Calculated properties

compound, system, method, remark, result
outward diffusion of H at the Si/Ti-terminated Ti5Si3(0001) surface, "the most weakly bound atom of an adsorbed layer of 10.4 H atoms/nm² (5 per cell), with the others left on the surface, from its most stable site 2.15 to 4.3 Å deep to that up to 2.15 Å deep", r2SCAN+rVV10 on rescaled rev-vdW-DF2 geometries, not checked against measurements; the slab may have a lower magnetic state, overall electronic energy barrier (w/o ZPVE) 0.40 eV
β-Si3N4(0001) surface with 6.0 Si-H and 6.0 NH groups per nm², "etch step (*N)2(*NH)SiH + HF(g) + HF(g) → (*N)(*NH)SiHF + *NH + HF(g) (HF breaking the Si-N back bond (to *N), with a second HF as the proton's relay), 1.50 nm² surface cell", HSE06-D3(BJ)//r2SCAN+rVV10 with a CCSD(T) cluster correction, r2SCAN+rVV10 missed its lab check on barriers; a better way to the gas may need less, "maximum energy increase from any state to any later state along the reaction path, counting desorption 0.90 eV"
"GaAs(110), with one OH on each top Ga and one H on each top As", "reaction O-H* + Ti(NMe2)4 → O-Ti(NMe2)3* + HNMe2 (first ligand exchange), 1.35 nm² cell", RPBE//r2SCAN+rVV10, "r2SCAN+rVV10 missed its lab check on barriers; the path ends above the lowest product, and the step's own rise may be far lower", "energetic span δE, max(Ej − Ei) with state j after state i, desorption included 1.20 eV"
"fluorinated β-Ga2O3(010), θ(F) = 11.6 nm⁻²", "ligand transfer F* + BCl3 → Cl* + BFCl2, which hands Cl to a top Ga atom (originally bonded to 3 F and 2 O), 1.37 nm² surface cell", ωB97M-V//r2SCAN+rVV10, "r2SCAN+rVV10 missed its lab check on barriers; a higher saddle may lie on the way; a more strongly bound state lies off this path; no saddle was found; the ligand ends on another atom; the surface is metastable, as it has a lower form", "highest overall barrier between any state and a later state, with the desorption step counted 0.54 eV"
inward diffusion of F at the W(100) surface, "1.2 F atoms/nm², from its most stable site up to 2.15 Å deep to that 2.15 to 4.3 Å deep", BEEF-vdW on rescaled rev-vdW-DF2 geometries, not checked against measurements, overall electronic energy barrier (w/o ZPVE) 0.79 eV
"hydroxylated monoclinic HfO2(-111), with 2.3 terminal OH and 2.3 bridging OH per nm²", "reaction O-H* + TaCl5 → O-TaCl4* + HCl (first ligand exchange), 1.31 nm² cell", r2SCAN+rVV10, "this method missed its lab check on barriers; other bonds change too; the path ends above the lowest product, and the step's own rise may be far lower; the saddle may be that of another motion", "energetic span δE, max(Ej − Ei) with state j after state i, desorption included 1.81 eV"
outward transport of fluorine atoms at the TaSi2 (10-12) facet terminated by silicon, "F coverage 4.9 atoms/nm² (5 per cell), most weakly bound atom moving from its most stable subsurface site (depth ≤ 2.15 Å) to its most stable surface site, the rest staying adsorbed", r2SCAN+rVV10 on rescaled rev-vdW-DF2 geometries, not checked against measurements; a host atom moved far off its site, overall electronic energy barrier (w/o ZPVE) 0.34 eV
a-Al2O3 with 7.2 F/nm², "ligand transfer F* + SiCl3(CH3) → Cl* + SiFCl2(CH3), which hands Cl to a top Al atom (originally bonded to 2 O and 2 F), 1.11 nm² surface cell", rev-vdW-DF2//r2SCAN+rVV10, "r2SCAN+rVV10 missed its lab check on barriers; a more strongly bound state lies off this path; one patch of a glass that a learned potential made; the barrier may be largely the molecule's release from another site; the surface is metastable, as it has a lower form", "highest overall barrier between any state and a later state, with the desorption step counted 0.68 eV"
bare (-111) surface of monoclinic ZrO2, "etch step *OH + *OH → *O + H2O(g) (H2O forming from OH and a neighbouring OH; once the site has reacted with 2 HCl), 1.33 nm² surface cell", RPBE//r2SCAN+rVV10, not checked against measurements; a better way to the gas may need less; the initial surface may have a lower form, "highest overall barrier between any state and a later state, with the desorption step counted 1.89 eV"
"fluorinated bixbyite Y2O3(111), with 3.1 F per nm²", "ligand transfer F* + TiCl4 → Cl* + TiFCl3, which hands Cl to a top Y atom (originally bonded to 3 O and 3 F), 1.94 nm² cell", RPBE//r2SCAN+rVV10, r2SCAN+rVV10 missed its lab check on barriers; the ligand ends on another atom; the reagent may bind far more strongly at the surface's O; the saddle covers only part of the step, "highest overall barrier between any state and a later state, with the desorption step counted 0.98 eV"
inward transport of hydrogen atoms at the (0001)-oriented titanium surface, "hydrogen coverage 1.9 nm⁻², from the most favorable site on the surface to the most favorable one at most 2.15 Å beneath it", BEEF-vdW on rescaled rev-vdW-DF2 geometries, "the same calculation in rev-vdW-DF2 missed its lab check; magnetic, but relaxed without spin", overall electronic energy barrier (w/o ZPVE) 1.05 eV
α-quartz SiO2(10-10) surface with 7.6 vicinal Si-OH groups per nm², "etch step (*O)3Si(OH) + H2O(g) + H2O(g) → (*O)2Si(OH)2 + *OH + H2O(g) (H2O breaking the Si-O back bond, with a second H2O as the proton's relay), 1.31 nm² surface cell", HSE06-D3(BJ)//r2SCAN+rVV10 with a ωB97M-V cluster correction, r2SCAN+rVV10 missed its lab check on barriers; a better way to the gas may need less; a lower path may exist, "maximum energy increase from any state to any later state along the reaction path, counting desorption 3.09 eV"
inward diffusion of S at the Ru(10-11) surface, "1.5 S atoms/nm², from its most stable site on the surface to that 2.15 to 4.3 Å deep", rev-vdW-DF2, not checked against measurements; the saddle leads to a state with a displaced host atom, overall electronic energy barrier (w/o ZPVE) 6.05 eV; ZPE(TS) − ZPE(IS) -0.01 eV; attempt frequency ν0 (T = 300 °C) 3.7e+12 s⁻¹
HfF4(100) facet, "ligand transfer F* + BCl3 → Cl* + BFCl2, which hands Cl to a top Hf atom (originally bonded to 6 F), 1.52 nm² surface cell", RPBE//r2SCAN+rVV10, r2SCAN+rVV10 missed its lab check on barriers; a more strongly bound state lies off this path, "highest overall barrier between any state and a later state, with the desorption step counted 0.68 eV"
β-ZrF4(100), "ligand transfer F* + Al(CH3)3 → CH3* + AlF(CH3)2, which hands CH3 to a top Zr atom (originally bonded to 6 F; already with 1 CH3 in place of as many F), 1.54 nm² cell", HSE06-D3(BJ)//r2SCAN+rVV10, r2SCAN+rVV10 missed its lab check on barriers; a lower path may exist; a more strongly bound state lies off this path; the product has a lower form, "highest overall barrier between any state and a later state, with the desorption step counted 1.91 eV"
fluorine-passivated Si(100)-2×1 surface with one fluorine atom on each dimer atom, "etch step (*Si)2(*SiF)Si• + SF4(g) → (*Si)2(*SiF)SiF + SF3(g) (the dangling bond taking F from SF4), 1.18 nm² surface cell", RPBE//r2SCAN+rVV10, r2SCAN+rVV10 missed its lab check on barriers; a structure isn't fully relaxed; semilocal DFT tends to lower or remove radicals' barriers, "maximum energy increase from any state to any later state along the reaction path, counting desorption 0.37 eV"